First-principles data

wurtzite AlN, V_Al–Sc_Al pair, charge 0, spin 3/2, about Cs symmetry, nucleus: Al with 4 N at 1.86 to 1.89 Å, 3.8 Å from the atom with the most spin, mean of 2 alike; r2SCAN on HSE06 geometries (remark: the isotropic part lacks core polarization); isotropic ²⁷Al HFCC -8.02 MHz; ²⁷Al dipolar hyperfine coupling b (A∥ = a_iso + 2b) 0.37 MHz